First-principles data

| Compound | Space group | Case | Functional | Energy in LDA above the mixture of its competing phases [meV per atom] |
|---|---|---|---|---|
| Sr5Te2S3 | R-3m | compare: mixture | LDA against the same mixture relaxed again | 35 |
| Re₂MoB | Cmcm, #63 | compare: mixture | LDA against the same mixture | -15 |
| Al₈Ni₇Sr | R3m, #160 | compare: mixture | LDA against the same mixture relaxed again | 46 |